First-principles data

1. dissociative electron capture by gaseous InFI to give InI⁻ and atomic fluorine: ωB97M-V//ωB97X-D3(BJ) (remark: not checked against measurements) thermochemical threshold energy at 0 K 2.22 eV
2. a-InGaZnO₄ cooled at a rate of 270 × 10¹² K/s, O atom (bonded to 2 In, 1 Ga and 1 Zn at 1.88 to 2.36 Å), defect-free, melt-quenched sample 7: r2SCAN (remark: such values missed their lab check; a learned potential made the glass) quadrupole coupling C_Q of ¹⁷O 2.74 MHz, field-gradient asymmetry η 0.37
3. near-interface Si dangling bond with three O neighbours in SiO₂/Si(001) (model 3), 3.6 Å into the amorphous SiO2 from interface 2, total charge 0, reaction: Si-H + H′2 → Si-H′ + HH′: RPBE + transition-state theory with a kT/h prefactor (remark: one path at one site in one model; the same calculation in HSE06 missed its lab check) log10 of the zero-point-corrected forward rate per second (at 125 °C) -14.6, log10 of the zero-point-corrected forward rate per second (at 400 °C) -3.1, log10 of the zero-point-corrected reverse rate per second (at 125 °C) -22.0, log10 of the zero-point-corrected reverse rate per second (at 400 °C) -7.5
4. gaseous TeMeF: PBE0-D3(BJ) dipole moment 2.60 D, HOMO energy -6.17 eV, calculated HOMO-LUMO gap 4.09 eV, zero-point energy 99.9 kJ/mol, standard entropy at 298 K 304 J/(mol K), harmonic wavenumber of the strongest infrared band 614 cm-1
5. cubic elemental silicon in Fd-3m, No. 227, oxygen interstitial at the 90° Shockley partial, Burgers vector 1/6⟨112⟩, line along ⟨110⟩, glide plane (111), core structure: glide set, with the single-period reconstruction, one defect per 15.4 Å of line: r2SCAN distance from O to its nearest atom (at the core, charge 0) 1.65 Å, Löwdin charge of O (at the core, charge 0) -0.79 e, distance of its best site from the core's centre (charge 0) 1.3 Å, excess Voronoi volume of its best site in the clean core (charge 0) 1.1 %
6. bilayer van der Waals heterostructure of ZrSe₂ on GaSe in the antiparallel AbbA CbA configuration, stacking listed bottom to top, anions in uppercase, layers strained to a common in-plane lattice constant: HSE06-D3(BJ) on r2SCAN+rVV10 geometries (remark: not checked against measurements; sensitive to the layer spacing, which this method didn't relax) energy relative to AbbA BaC stacking -29.10 meV per unit cell
7. fragmentation of gaseous Te(CF₃)₂ into Te(CF₃) and CF₃⁻ upon electron capture: PBE0-D3(BJ)//ωB97X-D3(BJ) (remark: not checked against measurements) thermochemical threshold energy at 0 K 0.58 eV
8. uncoated TiN(100) substrate, ordered monolayer of the alkyne C14H26 (R-C≡CH → RCC* + ½ H2, R = dodecyl), 1-molecule cell, 3.74 molecules/nm²: rev-vdW-DF2 (remark: not checked against measurements) reaction energy per molecule (from the uncoated surface and the gas, negative if favourable) -1.24 eV, reaction energy per area (from the uncoated surface and the gas, negative if favourable) -4.6 eV/nm², work function of the uncoated surface 3.20 eV
9. aqueous-phase Si–O hydrolysis of the borosilicate glass model SiF₃–OB(OH)₂ with H₃O⁺ as the acid, associative pathway, 3 additional explicit waters, etchant concentration 1 mol/L: ωB97M-V/C-PCM//B3LYP-D4 (remark: this method missed its lab check; probably too high, as the hydronium must stay beside the bond) Gibbs energy of the product complex relative to the separated reactants (25 °C) 52.2 kJ/mol
10. H segregant at the Ti-terminated Al(111)/TiN(111) coincidence interface, solute coverage 1 atom per 0.90 nm², 13:12 coincidence cell, 16.1° rotation, TiN strained -1.7% and -1.7%: PBEsol (remark: the same calculation in r2SCAN missed its lab check; an idealized interface, with no sites tried inside the TiN; the fracture surfaces are metastable; the conductor would break within itself first) Rice-Wang change in the work of separation per solute atom (negative if embrittling) (solute on the Al fracture surface) -0.08 eV
11. wurtzite AlN in P63mc, As on Al's site, charge +1, spin 1/2, about Cs symmetry, nucleus: N with 3 Al at 1.88 to 1.91 Å and 1 As at 2.04 Å, with the most spin: HSE06 (remark: this charge is never the stable one) principal ¹⁴N hyperfine value (smallest in size) 64.9 MHz, principal ¹⁴N hyperfine value (middle in size) 65.1 MHz, principal ¹⁴N hyperfine value (largest in size) 104 MHz, core-polarization part of the isotropic ¹⁴N hyperfine coupling -12.0 MHz
12. wurtzite GaN with Be on 12.5% of the cation sites and compensating vacancies on 4.17% of the N sites, stress-free, one quasi-random Ga42Be6N46 cell: LDA (remark: the same calculation in r2SCAN+rVV10 missed its lab check) optical permittivity perpendicular to c 5.63, optical permittivity along c 5.76
13. Al(CH3)2F adsorbed on W(110): detailed balance with unit sticking on rev-vdW-DF2 (remark: this method missed its lab check on binding energies; a bond is so stretched that an adsorbate may be little more than its pieces; some starts fell apart, so it may be short-lived) log10 of the desorption rate constant in s⁻¹ (200 °C) -2.1, log10 of the desorption rate constant in s⁻¹ (300 °C) 1.5, log10 of the desorption rate constant in s⁻¹ (400 °C) 4.0
14. Σ3 (112) symmetric tilt grain boundary about the [1-10] axis in CsCl-type RuAl, with Mo substituting for Al, solute coverage of 4.59 nm⁻²: r2SCAN shortest Mo-Ru distance 2.56 Å, shortest Mo-Al distance 3.00 Å, Bader charge of the Mo solute 0.81 e, expansion normal to the boundary, relative to the clean one 0.10 Å
15. Si₃₆F₈O₆₈ model of FSG (SiOF) containing 7 atom % F, one Kr atom, closest guest–host pair Kr···O at 2.79 Å, in one cell's bottleneck, bounded by a ring of 7 Si plus 7 O and centred 2.02 Å from the nearest atom of the glass without the guest: transition-state theory on r2SCAN+rVV10 (remark: not checked against measurements; the glass is a bond-switching model; may hold only below about 10^5 Pa; uncertain by an order of magnitude or more; a real film may be far more permeable) log10 of the permeability in mol/(m s Pa) (that cell's, dilute gas, 25 °C) -35.5
16. amorphous HfO2 with 6.7 F per nm²: r2SCAN ΔSCF on r2SCAN+rVV10 geometries (remark: its lab check passed, but had no case like this; one small patch, and a learned potential made the glass; the surface is metastable, as it has a lower form; its calibration, in a metal, may not carry over) core-level Hf 4f7/2 binding energy (interior line, about 7 Å deep, from the vacuum level, calibrated to one measured line) 21.88 eV
17. gaseous GaCl(NMe2)2⁻, doublet, anion of: chlorobis(dimethylamido)gallium: ωB97X-D3(BJ) zero-point energy 4.446 eV
18. magnesium monoxide, Cu interstitial defect (Cuᵢ), q = +1: r2SCAN distance from Cu to O (the 4 nearest O) 1.95 Å, distance from Cu to Mg (the 4 nearest Mg) 2.18 Å
19. H₂S on hydroxylated β-Ga₂O₃(010) with 5.8 nm⁻² terminal and 5.8 nm⁻² bridging OH, adsorbed without dissociation, 0.73/nm²: ωB97M-V//r2SCAN+rVV10 (remark: not checked against measurements) adsorption energy (negative if bound) -0.52 eV
20. amorphous In-Zn-O with In:Zn = 5:1, O atom (bonded to 1 In and 3 Zn; 2.91 Å from the defect) at interstitial H (charge +1; as a hydroxyl; nearest metals Zn at 2.2 Å, In at 2.5 Å, In at 2.5 Å, Zn at 2.7 Å and In at 2.8 Å): LAK on r2SCAN geometries (remark: such values missed their lab check; a learned potential made the glass) quadrupole coupling C_Q of ¹⁷O -2.56 MHz
21. CrB-type niobium monoboride: r2SCAN + SOC (remark: not checked against measurements) squared Drude plasma energy (along a) 17.2 eV², squared Drude plasma energy (along b) 25.9 eV², squared Drude plasma energy (along c) 26.8 eV²
22. Mo(CO)₆ on mono-Cl-terminated Ge(100)-(2×1), both dimer atoms carrying one Cl each, adsorbed without dissociation, 0.78/nm²: ωB97M-V//r2SCAN+rVV10 (remark: not checked against measurements) adsorption energy (negative if bound) -0.59 eV
23. amorphous 1:3:6 indium-gallium-zinc oxide, H atom (neighbours Ga at 1.59 Å (which has 3 O), Zn at 1.72 Å (4 O); nearest O at 2.29 and 2.48 Å) at an O vacancy holding one H (charge 0; as H on metal; the missing O was bonded to 1 Ga and 3 Zn; nearest metals Zn at 1.6 Å, Zn at 1.7 Å, Zn at 1.8 Å, Zn at 3.5 Å and Zn at 3.5 Å): r2SCAN (remark: not checked against measurements; a learned potential made the glass; this form is never the stable one in HSE06) isotropic ¹H hyperfine coupling 17.7 MHz, principal ¹H hyperfine value (smallest in size) 16.2 MHz, principal ¹H hyperfine value (middle in size) 16.4 MHz, principal ¹H hyperfine value (largest in size) 20.3 MHz
24. gas-phase dissociation tBuI → CH3CICH3 + CH3, parent molecule: tert-butyl iodide: CCSD(T)//ωB97X-D3(BJ) (remark: not checked against measurements) bond dissociation energy at 0 K 3.72 eV